(001)Ge/GeO$_{2}$ structure, Ge atom (bonded to 4 O at 1.65 to 1.81 Å; 1.7 Å from the defect's centre; 4.2 Å into the amorphous GeO2 from the interface) at an O dangling bond (backed by one Ge) (charge -1; 5.1 Å into the amorphous GeO2 from the interface) in a stack by PBEsol ΔSCF on HSE06 geometries (remark: atoms' shifts narrowly missed their lab check; one small model of the interface; includes this model's interface dipole) => Ge 2p CLS vs. the average BE inside defect-free Ge 0.16 eV, Ge 2p ΔBE (initial-state part, ref. mean BE inside the Ge without the defect) -1.74 eV, final-state component of the Ge 2p CLS (vs. defect-free Ge interior average) 1.90 eV
cubic Y$_{2}$O$_{3}$ (space group Ia-3, #206), germanium–germanium defect pair (Ge$_{\mathrm{Y}}$–Ge$_{\mathrm{Y}}$), charge 0, on the Y site with 6 O at 2.25 to 2.33 Å and the Y site with 6 O at 2.28 Å, atom: Ge with 3 O at 1.91 to 2.04 Å, part of the defect by HSE06 ΔSCF on r2SCAN geometries (remark: such values missed their lab check) => Ge 2p core-level binding energy shift relative to substitutional Ge on the Y site in charge state +1 -1.79 eV
pseudomorphic Si0.5Ge0.5 on Si(001), Ge atom (bonded to 3 Si at 2.41 to 2.56 Å; 2.1 Å from the defect's centre; 0.7 Å into the Si0.5Ge0.5 from the interface) at a Si vacancy (charge 0; 2.1 Å into the Si0.5Ge0.5 from the interface) in a stack by r2SCAN ΔSCF on HSE06 geometries (remark: atoms' shifts narrowly missed their lab check; one small model of the interface) => Ge 2p chemical shift relative to the same atom in the absence of the defect -0.25 eV
monoclinic Ga$_{2}$O$_{3}$, germanium–zinc defect pair (Ge$_{\mathrm{Ga}}$–Zn$_{\mathrm{Ga}}$), charge 0, on the Ga site with 4 O at 1.84 to 1.87 Å, atom: Ge with 4 O at 1.74 to 1.79 Å, part of the defect by PBEsol ΔSCF on r2SCAN geometries (remark: such values missed their lab check) => Ge 2p core-level binding energy shift relative to substitutional Ge on the Ga site in charge state +1 -0.51 eV
rutile GeO$_{2}$, silver incorporated on the germanium sublattice (Ag$_{\mathrm{Ge}}$), charge +1, atom: Ge with 6 O at 1.86 to 1.90 Å, 3.5 Å from the defect by HSE06 ΔSCF on r2SCAN geometries (remark: such values missed their lab check) => Ge 2p core-level shift relative to the perfect crystal 0.25 eV
SiO2 on Si0.75Ge0.25(001) strained to Si, Ge atom (bonded to 3 Si at 2.41 to 2.53 Å and 1 Ge at 2.43 Å; 3.6 Å from the defect's centre; 6.5 Å into the Si0.75Ge0.25 from the other interface) at a Si vacancy (charge 0; 8.9 Å into the Si0.75Ge0.25 from the interface) in a stack by r2SCAN ΔSCF on HSE06 geometries (remark: atoms' shifts narrowly missed their lab check; one small model of the interface; the alloy is an ordered stand-in) => Ge 2p chemical shift relative to the same atom in the absence of the defect -0.02 eV
wurtzite AlN, boron–germanium defect pair (B$_{\mathrm{Al}}$–Ge$_{\mathrm{Al}}$), charge -1, atom: Ge with 3 N at 2.00 to 2.05 Å, part of the defect by HSE06 ΔSCF on r2SCAN geometries (remark: such values missed their lab check) => Ge 2p core-level binding energy shift relative to substitutional Ge on the Al site in charge state +1 -2.61 eV
diamond-cubic Ge, antimony–vacancy pair (Sb$_{\mathrm{Ge}}$–Vac$_{\mathrm{Ge}}$), at the measured lattice, charge -3, atom: Ge with 3 Ge at 2.45 to 2.46 Å and 1 Sb at 2.66 Å, 2.7 Å from the defect by r2SCAN ΔSCF (remark: such values missed their lab check; one k-point can split like atoms by about 0.3 eV) => Ge 2p core-level shift relative to the perfect crystal -0.60 eV, initial-state term of ΔE$_{B}$(Ge 2p) (defective minus perfect crystal) -0.53 eV, final-state relaxation contribution to the Ge 2p BE shift from the perfect-lattice value -0.07 eV